DFT results

vdW-DF3-opt1 predicts that a (110) film of HfAuCuIn (about 9 Å thick, with Ag for the outermost Cu) has a density of states within about 0.2 eV of the Fermi level of 0.473 states/eV per atom.

HSE06 gives the (1 1 0) surface of Mo4NbW5 in P4/mmm, No. 123 (4.5 Å thin film) a density of states within about 0.2 eV of the Fermi level of 0.840 states/eV per atom.

TASK predicts that the (1 0 0) surface of BaLaSi2 in Cmcm, No. 63 (11.4 Å thin film) has a density of states within about 0.2 eV of the Fermi level of 0.555 states/eV per atom.

PBEsol gives the (1 1 0) surface of Al3CoNi3Pt in P4mm, No. 99 (8.0 Å thin film) a density of states within about 0.2 eV of the Fermi level of 0.708 states/eV per atom.

PBEsol predicts that the (1 0 0) surface of CoRhSi2Sr in I-4m2, No. 119 (4.0 Å thin film) has a density of states within about 0.2 eV of the Fermi level of 0.834 states/eV per atom.

PBEsol gives the (11-20) surface of BaSbAs in P3m1 (9.6 Å film) a density of states within about 0.2 eV of the Fermi level of 0.527 states/eV per atom.

BEEF-vdW gives the (010) surface of Au7Ag5 in C2/m (4.3 Å film) a density of states within about 0.2 eV of the Fermi level of 0.283 states/eV per atom.

r2SCAN+rVV10 predicts that the (1 0 1) surface of Co4CuPt5 in P4/mmm, No. 123 (10.6 Å thin film) has a density of states within about 0.2 eV of the Fermi level of 0.688 states/eV per atom, a spin polarisation near the Fermi level of -47.17 % and a largest spin moment on one atom of 2.245 μB.

PBEsol gives the (1 1 0) surface of CoMn3 in P4/mmm, No. 123 (5.9 Å thin film) (remark: doubtful) a density of states within about 0.2 eV of the Fermi level of 0.878 states/eV per atom, a spin polarisation near the Fermi level of 3.53 % and a largest spin moment on one atom of 3.018 μB.

vdW-DF predicts that the (1 1 0) surface of Pt2ScZn in P4/mmm, No. 123 (4.7 Å thin film) has a density of states within about 0.2 eV of the Fermi level of 0.350 states/eV per atom.

HSEsol gives a (110)-cut slab of Cu2PdPt (ca. 8 Å thick) a density of states within about 0.2 eV of the Fermi level of 0.619 states/eV per atom.

PBEsol predicts that CuNiTe in P4/nmm, No. 129 has a density of states within about 0.2 eV of the Fermi level of 0.491 states/eV per atom, a shear modulus (Hill average) of 38.45 GPa, a Young's modulus (Hill average) of 103.7 GPa, an elastic constant C11 of 170.5 GPa, an elastic constant C12 of 65.88 GPa and an elastic constant C13 of 93.29 GPa.

LDA (VWN) predicts that the (1 1 0) surface of HgTl in Pm-3m, No. 221 (5.3 Å thin film) has a density of states within about 0.2 eV of the Fermi level of 0.589 states/eV per atom.

HISS gives the (0 0 1) surface of EuIrSn2 in Cmcm, No. 63 (15.0 Å thin film) a density of states within about 0.2 eV of the Fermi level of 0.358 states/eV per atom, a spin polarisation near the Fermi level of 8.61 % and a largest spin moment on one atom of 6.955 μB.

PBEsol gives a (110)-cut slab of LaNi3Zn2 (~12 Å thick, indexed on the ordered crystal's axes, outermost Ni replaced by Cu) a density of states within about 0.2 eV of the Fermi level of 0.493 states/eV per atom.

PBEsol gives the (0 1 0) surface of HfIn2 in Cmmm, No. 65 (6.7 Å thin film) (remark: doubtful) a density of states within about 0.2 eV of the Fermi level of 0.503 states/eV per atom.

r2SCAN+rVV10 gives the (1 1 0) surface of CdZr in P4/nmm, No. 129 (8.7 Å thin film) a density of states within about 0.2 eV of the Fermi level of 0.804 states/eV per atom.

r²SCAN predicts that the (1 0 0) surface of AlGe2LaTi in I-4m2, No. 119 (6.1 Å thin film) has a density of states within about 0.2 eV of the Fermi level of 0.708 states/eV per atom.

HSE06 gives the (1 1 0) surface of InPd2 in C2/m, No. 12 (7.4 Å thin film) a density of states within about 0.2 eV of the Fermi level of 0.389 states/eV per atom.

r2SCAN+SOC gives the (1 0 0) surface of Mo5Ta3 in I4mm, No. 107 (6.7 Å thin film) a density of states within about 0.2 eV of the Fermi level of 0.947 states/eV per atom.

HISS predicts that the (0 1 0) surface of AlCa2Si in Amm2, No. 38 (11.1 Å thin film) has a density of states within about 0.2 eV of the Fermi level of 0.293 states/eV per atom.

PBEsol gives the (110) surface of Y2PtIn in P4/mmm (5.0 Å film) a density of states within about 0.2 eV of the Fermi level of 0.913 states/eV per atom.

WC predicts that V (vanadium) in Pm-3n, No. 223 has a density of states within about 0.2 eV of the Fermi level of 1.380 states/eV per atom.

PBEsol predicts that a (100)-cut slab of Co2PtRh (ca. 7 Å thick, outermost cobalt exchanged for ruthenium) has a density of states within about 0.2 eV of the Fermi level of 1.489 states/eV per atom, a spin polarisation near the Fermi level of -10.63 % and a largest spin moment on one atom of 1.718 μB.

PBEsol predicts that PtNi3 in I4/mmm has a density of states within about 0.2 eV of the Fermi level of 1.534 states/eV per atom, a spin polarisation near the Fermi level of -67.22 % and a largest spin moment on one atom of 0.732 μB.

HSE06 gives the (100) surface of BaRhGe3 in I4mm (9.0 Å film) a density of states within about 0.2 eV of the Fermi level of 0.506 states/eV per atom.

r²SCAN gives the (110) surface of Zr2ZnIn in Pmmm (7.4 Å film) a density of states within about 0.2 eV of the Fermi level of 1.192 states/eV per atom.

r²SCAN predicts that GePd2 in I4/mmm, No. 139 has a density of states within about 0.2 eV of the Fermi level of 0.315 states/eV per atom and a mean Fermi velocity of 8.877 10⁵ m/s.

HSE06 gives the (0 1 0) surface of IrV5 in Cmmm, No. 65 (12.5 Å thin film) a density of states within about 0.2 eV of the Fermi level of 0.689 states/eV per atom.

LDA predicts that the (0 0 1) surface of Te (tellurium) in Pm-3m, No. 221 (9.7 Å thin film) (remark: doubtful) has a density of states within about 0.2 eV of the Fermi level of 0.720 states/eV per atom.

PBEsol gives the (1 0 0) surface of CaSr2Zn9 in C2/m, No. 12 (4.5 Å thin film) (remark: doubtful) a density of states within about 0.2 eV of the Fermi level of 0.735 states/eV per atom.

HSE12+SOC gives the (1 1 1) surface of NbRh3 in Pm-3m, No. 221 (8.9 Å thin film) a density of states within about 0.2 eV of the Fermi level of 0.596 states/eV per atom.